DFT results

Q: What does CCSD(T)//ωB97X-D3(BJ) give for the gas-phase dissociative ionization e⁻ + SbOBr3 → SbBr3 + O⁺ + 2 e⁻ (remark: not checked against measurements)?
A: The thermodynamic threshold (T = 0 K) is 16.04 eV.

Task: estimate the ωB97M-V//ωB97X-D3(BJ) result for the gas-phase dissociative ionization e⁻ + SnMeEt → SnEt⁺ + CH3 + 2 e⁻ (remark: not checked against measurements).
Answer: thermodynamic threshold (T = 0 K) 9.04 eV

Q: What does PBE0-D3(BJ)//ωB97X-D3(BJ) give for the gas-phase dissociative electron attachment e⁻ + ZrCp(OH)3 → Zr(OH)3 + Cp⁻ (remark: not checked against measurements)?
A: The thermodynamic threshold (T = 0 K) is 2.12 eV.

Q: What does r2SCAN-D4//ωB97X-D3(BJ) give for the gas-phase dissociative ionization e⁻ + Ir(MeCp)(chd) → Ir(MeCp)⁺ + chd + 2 e⁻ (chd: 1,3-cyclohexadiene) (remark: not checked against measurements)?
A: The thermodynamic threshold (T = 0 K) is 11.21 eV.

Q: What does r2SCAN-D4//ωB97X-D3(BJ) give for the gas-phase ion-pair formation e⁻ + InMe2(NSi2H6) → InMe(NSi2H6)⁺ + CH3⁻ + e⁻ (remark: not checked against measurements)?
A: The thermodynamic threshold (T = 0 K) is 8.96 eV.

Q: What does PBE0-D3(BJ)//ωB97X-D3(BJ) give for dissociative ionization of gaseous AlF(OH)2 by electron impact to give AlF(OH) + OH⁺ + 2 e⁻ (remark: not checked against measurements)?
A: The thermodynamic threshold (T = 0 K) is 18.19 eV.

Q: What does r2SCAN-D4//ωB97X-D3(BJ) give for the gas-phase dissociative ionization e⁻ + MoCl2(NCMe) → MoCl(NCMe) + Cl⁺ + 2 e⁻ (NCMe: acetonitrile) (remark: not checked against measurements; a ground state's spin is unsure)?
A: The thermodynamic threshold (T = 0 K) is 17.38 eV.

Task: estimate the PBE0-D3(BJ)//ωB97X-D3(BJ) result for the gas-phase dissociative electron attachment e⁻ + AlMe2(CH2SiMe3) → AlMe(CH2SiMe3)⁻ + CH3 (remark: not checked against measurements).
Answer: thermodynamic threshold (T = 0 K) 2.48 eV

Q: What does B2GP-PLYP-D3(BJ)//ωB97X-D3(BJ) give for the gas-phase dissociative ionization e⁻ + ZnEt2(thf) → ZnEt2 + THF⁺ + 2 e⁻ (thf: tetrahydrofuran) (remark: not checked against measurements)?
A: The thermodynamic threshold (T = 0 K) is 9.67 eV.

Task: estimate the ωB97M-V//ωB97X-D3(BJ) result for gas-phase dissociative attachment (e + RhO(OH)2 → OH + RhO(OH)⁻) (remark: not checked against measurements; unsure, as CCSD(T) disagrees).
Answer: thermodynamic threshold (T = 0 K) 0.51 eV

Task: estimate the PBE0-D3(BJ)//ωB97X-D3(BJ) result for gas-phase dissociative attachment (e + YO(OH) → OH + YO⁻) (remark: not checked against measurements).
Answer: thermodynamic threshold (T = 0 K) 3.27 eV

Task: estimate the ωB97M-V//ωB97X-D3(BJ) result for the dipolar dissociation (DD) channel e + SnI3 → I⁻ + [SnI2]⁺ + e (gas phase, rearranged cation) (remark: not checked against measurements).
Answer: thermodynamic threshold (T = 0 K) 6.78 eV

Task: estimate the ωB97M-V//ωB97X-D3(BJ) result for the gas-phase dissociative ionization e⁻ + Sn(O)Me → SnO⁺ + CH3 + 2 e⁻ (remark: not checked against measurements).
Answer: thermodynamic threshold (T = 0 K) 10.07 eV

Task: estimate the B2GP-PLYP-D3(BJ)//ωB97X-D3(BJ) result for the gas-phase dissociative ionization e⁻ + GeMe2(CF3) → GeMe2⁺ + CF3 + 2 e⁻ (remark: not checked against measurements).
Answer: thermodynamic threshold (T = 0 K) 9.92 eV

Task: estimate the PBE0-D3(BJ)//ωB97X-D3(BJ) result for the gas-phase ion-pair formation e⁻ + AlMe(OSiMe3) → Al(OSiMe3)⁺ + CH3⁻ + e⁻ (remark: not checked against measurements).
Answer: thermodynamic threshold (T = 0 K) 9.98 eV

Q: What does PBE0-D3(BJ)//ωB97X-D3(BJ) give for the gas-phase dissociative ionization e⁻ + RhMe(CO) → Rh(CO) + CH3⁺ + 2 e⁻ (remark: not checked against measurements)?
A: The thermodynamic threshold (T = 0 K) is 12.26 eV.

Task: estimate the r2SCAN-D4//ωB97X-D3(BJ) result for the gas-phase dissociative electron attachment e⁻ + Ta(NtBu)(NEtMe) → Ta(NEtMe) + NtBu⁻ (remark: not checked against measurements).
Answer: thermodynamic threshold (T = 0 K) 5.50 eV

Q: What does B2GP-PLYP-D3(BJ)//ωB97X-D3(BJ) give for the reaction FeCl2(CO)(g) + e⁻ → FeCl(CO)⁺(g) + Cl⁻(g) + e⁻ (remark: not checked against measurements)?
A: The thermodynamic threshold (T = 0 K) is 8.15 eV.

Task: estimate the B2GP-PLYP-D3(BJ)//ωB97X-D3(BJ) result for the gas-phase dissociative ionization e⁻ + Hf(NH2)2(NMe2) → Hf(NH2)2⁺ + NMe2 + 2 e⁻ (remark: not checked against measurements).
Answer: thermodynamic threshold (T = 0 K) 10.12 eV

Q: What does r2SCAN-D4//ωB97X-D3(BJ) give for the gas-phase dissociative ionization e⁻ + NbF5(CO) → NbF5 + CO⁺ + 2 e⁻ (remark: not checked against measurements)?
A: The thermodynamic threshold (T = 0 K) is 14.17 eV.

Q: What does CCSD(T)//ωB97X-D3(BJ) give for the gas-phase ion-pair formation e⁻ + SeH(OtBu) → Se(OtBu)⁺ + H⁻ + e⁻ (remark: not checked against measurements)?
A: The thermodynamic threshold (T = 0 K) is 10.47 eV.

Q: What does B2GP-PLYP-D3(BJ)//ωB97X-D3(BJ) give for the gas-phase electron-impact dissociative ionization e + MnF3 → MnF2⁺ + F + 2e (remark: not checked against measurements)?
A: The thermodynamic threshold (T = 0 K) is 14.24 eV.

Q: What does r2SCAN-D4//ωB97X-D3(BJ) give for the gas-phase dissociative ionization e⁻ + BHEt → BH + C2H5⁺ + 2 e⁻ (remark: not checked against measurements)?
A: The thermodynamic threshold (T = 0 K) is 12.01 eV.

Q: What does ωB97M-V//ωB97X-D3(BJ) give for the gas-phase ion-pair formation e⁻ + CH2=NH → CH2⁺ + NH⁻ + e⁻ (parent molecule: methanimine) (remark: not checked against measurements)?
A: The thermodynamic threshold (T = 0 K) is 16.71 eV.